Computed values

At the HSE level, orthorhombic SnMg4Te5 (Immm) shows a volume of 27.4 Å^3/atom.
According to DFT-LDA, YRu2P2 (I4/mmm) has a volume of 15.0 Å^3/atom.
At the SOGGA level, HfZr3N4 (Pm-3m) shows a volume of 11.6 Å^3/atom.
At the r2SCAN+SOC level, WCu3 (P63/mmc) shows a volume of 12.6 Å^3/atom.
At the WC level, cubic perovskite ZrBaS3 shows a volume of 24.6 Å^3/atom.
At the PET-OMAD-S (machine-learned potential) level, tetragonal Mo2Si (I4/mcm) shows a volume of 14.2 Å^3/atom.
At the GGA-PBEsol level, TlSe-type In0.5Ga0.5Te ((110)-plane biaxial strain: -1%) shows a volume of 28.1 Å^3/atom.
According to PET-MAD-S 1.6 (machine-learned potential), orthorhombic SnSi4Ge3C2 (Imm2) has a volume of 17.3 Å^3/atom.